monoclinic Fe$_{2}$VS$_{4}$ (space group Pm, no. 6) by DFT-r2SCAN -> computed bandgap energy 0.0 eV
tetragonal Co$_{2}$WNb$_{2}$Ti (space group I4mm, no. 107) by HSEsol -> computed bandgap energy 0.0 eV
monoclinic InSc$_{2}$N$_{3}$ (space group C2/c, no. 15) by DFT-PBEsol -> computed bandgap energy 1.3 eV
triclinic BiLa$_{4}$SbAsTe (space group P-1, no. 2) by DFT-PBEsol -> computed bandgap energy 0.0 eV
rhombohedral ZnPd$_{2}$CoSc$_{4}$ (10-10) (space group R-3m, no. 166), slab thickness = 6.6 Å by DFT-HSE06 -> computed bandgap energy 0.0 eV
orthorhombic AlTi$_{3}$Rh$_{6}$Ir$_{6}$ (space group Fmm2, no. 42) by DFT-HSE06 -> computed bandgap energy 0.0 eV
HfTa2SiGe (space group Pmc21) by DFT-HSE06 -> computed bandgap energy 0.0 eV
monoclinic Ni$_{7}$Pd$_{5}$ (100) (space group C2/m, no. 12), slab thickness = 5.8 Å by DFT-r2SCAN -> computed bandgap energy 0.0 eV